LAK on r²SCAN geometries predicts that GaAlAs2 (P-4m2) with Cd on 6.25% of the Al sites (6.8×10²⁰ cm⁻³) (ordered alloy, periodic array of neutral dopants, at the undoped r2SCAN lattice, no spin-orbit coupling) (remark: not checked against measurements) has a ΔE_VBM (doped minus undoped, host cores aligned) of 0.133 eV, a VBM spectral weight of 88 %, a proportion of the VBM wavefunction residing on Cd of 4.0 %, a ΔE_CBM (doped minus undoped, host cores aligned) of 0.035 eV, a Bloch character retained by the conduction band edge of 97 % and an atom-projected weight of Cd at the conduction band edge EC of 0.2 %. r²SCAN gives BAs (F-43m) with Sn on 3.12% of the B sites (1.1×10²¹ cm⁻³) (periodic array of neutral dopants, at the undoped r2SCAN lattice, no spin-orbit coupling) (remark: not checked against measurements) a ΔE_VBM (doped minus undoped, host cores aligned) of 0.002 eV, a VBM spectral weight of 96 %, a proportion of the VBM wavefunction residing on Sn of 3.0 %, a ΔE_CBM (doped minus undoped, host cores aligned) of -0.110 eV, a Bloch character retained by the conduction band edge of 97 % and an atom-projected weight of Sn at the conduction band edge EC of 4.9 %. LAK on r²SCAN geometries gives SiGe (F-43m) with Zn replacing 1.56% of the Ge atoms (3.7×10²⁰ cm⁻³) (ordered alloy, periodically repeated neutral dopants, lattice constants fixed at the undoped r2SCAN values, no SOC) (remark: not checked against measurements) a ΔE_VBM (doped minus undoped, host cores aligned) of 0.189 eV, a VBM spectral weight of 78 %, a proportion of the VBM wavefunction residing on Zn of 6.8 %, a ΔE_CBM (doped minus undoped, host cores aligned) of 0.043 eV, a Bloch character retained by the conduction band edge of 99 % and an atom-projected weight of Zn at the conduction band edge EC of 0.4 %. LAK on r²SCAN geometries gives Cl-doped ZnTe (F-43m, 6.25% of Te sites substituted, 1.1×10²¹ cm⁻³) (neutral dopant repeated periodically, cell clamped at the dopant-free r2SCAN+rVV10 lattice, SO coupling ignored) (remark: not checked against measurements) a ΔE_VBM (doped minus undoped, host cores aligned) of -0.140 eV, a VBM spectral weight of 91 %, a proportion of the VBM wavefunction residing on Cl of 0.9 %, a ΔE_CBM (doped minus undoped, host cores aligned) of -0.440 eV, a Bloch character retained by the conduction band edge of 79 % and an atom-projected weight of Cl at the conduction band edge EC of 4.3 %. HSE06 on r²SCAN geometries gives InSb (F-43m) with Be replacing 3.12% of the In atoms (4.5×10²⁰ cm⁻³) (neutral dopant repeated periodically, cell clamped at the dopant-free r2SCAN+rVV10 lattice, SO coupling ignored) (remark: not checked against measurements) a ΔE_VBM (doped minus undoped, host cores aligned) of 0.046 eV, a VBM spectral weight of 98 %, a proportion of the VBM wavefunction residing on Be of 0.3 %, a ΔE_CBM (doped minus undoped, host cores aligned) of 0.057 eV, a Bloch character retained by the conduction band edge of 99 % and an atom-projected weight of Be at the conduction band edge EC of 1.0 %. TASK on r²SCAN geometries predicts that diamond (Fd-3m) with 1.56% of the C atoms replaced by Sb (2.8×10²¹ cm⁻³) (regularly spaced neutral dopants, constrained to the pristine r2SCAN cell, no SO coupling) (remark: not checked against measurements) has a ΔE_VBM (doped minus undoped, host cores aligned) of 0.147 eV, a VBM spectral weight of 89 %, a proportion of the VBM wavefunction residing on Sb of 6.9 %, a ΔE_CBM (doped minus undoped, host cores aligned) of -0.184 eV, a Bloch character retained by the conduction band edge of 94 % and an atom-projected weight of Sb at the conduction band edge EC of 9.1 %. TASK on r²SCAN geometries predicts that c-BN:Sn (F-43m) with Sn_B on 6.25% of B sites, 5.3×10²¹ cm⁻³ (regularly spaced neutral dopants, constrained to the pristine r2SCAN cell, no SO coupling) (remark: not checked against measurements) has a ΔE_VBM (doped minus undoped, host cores aligned) of -0.009 eV, a VBM spectral weight of 85 %, a proportion of the VBM wavefunction residing on Sn of 4.4 %, a ΔE_CBM (doped minus undoped, host cores aligned) of -0.438 eV, a Bloch character retained by the conduction band edge of 93 % and an atom-projected weight of Sn at the conduction band edge EC of 21 %.